Computed values

crystal  symmetry  system  functional  calculated band gap [eV]
TiSnSe4  P2_1/m  free-standing 2D crystal, 1 monolayer  LDA  0.18